At the DFT (LDA) level, a Ta2CN(11-20) slab [#156] (6.5 Å thick film) (remark: doubtful: it includes the strain energy of another functional's geometry) shows an E_surf of 2.05 J/m^2. At the MACE-MPA-0 (machine-learned potential) level, a HgCd2S2Se(11-20) slab [#156] (8.5 Å thick film) shows an E_surf of 0.22 J/m^2. According to r2SCAN+D3(BJ)-ATM, a Li2VAlO4(100) slab [#59] (8.1 Å thick film) (remark: doubtful: it includes the strain energy of another functional's geometry) has an E_surf of 0.90 J/m^2. According to rev-vdW-DF2, a TiNbSi2(010) slab [#71] (6.7 Å thick film) (remark: doubtful: it includes the strain energy of another functional's geometry) has an E_surf of 1.58 J/m^2. According to DFT (r2SCAN), the (010) surface of NiCu2 [Immm] (3.5 Å film) has an E_surf of 2.03 J/m^2. According to bond-order (force field), a wurtzite ZnTe(10-10) slab (15.1 Å thick film) has an E_surf of 0.64 J/m^2. In the lab, ZnTe (F-43m) shows a surface energy of 0.56 J/m² ((110) face, fracture energy, fracture experiments). According to EAM (force field), a CoCu2(110) slab [#12] (4.7 Å thick film) has an E_surf of 1.98 J/m^2. At the DFT (r2SCAN) level, a NiCoB2(001) slab [#11] (16.0 Å thick film) shows an E_surf of 2.41 J/m^2. According to DFT-PBEsol, a LiSr2Ge3(010) slab [#58] (17.6 Å thick film) has an E_surf of 0.42 J/m^2. At the DFT-PBEsol level, a L21 Ru2FeSn(110) slab (8.7 Å thick film) shows an E_surf of 2.06 J/m^2. According to DFT-PBEsol, a MnP-type CoAs(010) slab (6.9 Å thick film) has an E_surf of 1.58 J/m^2. According to PET-MAD-S 1.6 (machine-learned potential), a CaF2-type NiSi2(111) slab (6.2 Å thick film) has an E_surf of 1.31 J/m^2. According to PET-OMat-S+D3(BJ) (machine-learned potential), a zinc-blende CdSe(110) slab (4.4 Å thick film) has an E_surf of 0.39 J/m^2. According to revPBE+D3(BJ), a LiCuS(11-20) slab [#194] (5.8 Å thick film) (remark: doubtful: it includes the strain energy of another functional's geometry) has an E_surf of 1.11 J/m^2. According to DFT-PBE, a NbW2SiGe5(010) slab [#8] (9.3 Å thick film) (remark: doubtful: it includes the strain energy of another functional's geometry) has an E_surf of 1.74 J/m^2. According to DFT-PBEsol, a CdHg2Te3(010) slab [#44] (20.8 Å thick film) (remark: doubtful: the reference from which the result counts may be unsound) has an E_surf of 0.18 J/m^2. According to DFT (LDA), a CaAg(001) slab [#63] (18.3 Å thick film) (remark: doubtful: it includes the strain energy of another functional's geometry) has an E_surf of 0.86 J/m^2. At the DFT-PBE level, a PdPtS2(100) slab [#10] (21.4 Å thick film) shows an E_surf of 0.56 J/m^2. According to PET-OMat-S (machine-learned potential), a W3Ni(111) slab [#221] (6.7 Å thick film) has an E_surf of 2.76 J/m^2. According to DFT-PBEsol, a rutile VO2(100) slab [#136] (4.6 Å thick film) (remark: doubtful) has an E_surf of 0.91 J/m^2. According to MACE-MPA-0 (machine-learned potential), a Cd2SeTe(11-20) slab [#156] (8.8 Å thick film) has an E_surf of 0.16 J/m^2. At the DFT-PBEsol level, the (110) surface of zinc-blende InP [F-43m] (12.5 Å film) shows an E_surf of 0.70 J/m^2. Experiment gives it a surface energy of 0.86 J/m² ((110) face, fracture surface energy). At the DFT-PBE level, the (110) surface of CaAl2C2 [P2/m] (10.0 Å film) shows an E_surf of 0.43 J/m^2. According to PET-OMat-S (machine-learned potential), a PtSeTe(11-20) slab [#156] (5.9 Å thick film) has an E_surf of 0.66 J/m^2. According to DFT (LDA), a Mg2SSe(11-20) slab [#160] (8.3 Å thick film) (remark: doubtful: it includes the strain energy of another functional's geometry) has an E_surf of 0.60 J/m^2. According to DFT (LDA), a B3 ZnO(110) slab (8.1 Å thick film) (remark: doubtful: it includes the strain energy of another functional's geometry) has an E_surf of 1.19 J/m^2. At the PET-OMat-S (machine-learned potential) level, a Cs2PtC2(11-20) slab [#164] (5.8 Å thick film) shows an E_surf of 0.14 J/m^2. At the DFT-PBE level, a PdNiSi2(100) slab [#31] (8.5 Å thick film) shows an E_surf of 1.50 J/m^2. At the DFT-PBE level, a wurtzite AlP(10-10) slab [#186] (13.4 Å thick film) shows an E_surf of 0.79 J/m^2. According to r2SCAN+D3(BJ), an Au2AgSn(001) slab [#63] (7.4 Å thick film) (remark: doubtful: it includes the strain energy of another functional's geometry) has an E_surf of 0.90 J/m^2. At the EAM (force field) level, the (100) surface of TiMo [Cmmm] (10.9 Å film) shows an E_surf of 2.02 J/m^2. At the DFT (LDA) level, the (010) surface of ZrTiSi4 [Amm2] (3.6 Å film) (remark: doubtful: it includes the strain energy of another functional's geometry) shows an E_surf of 2.40 J/m^2.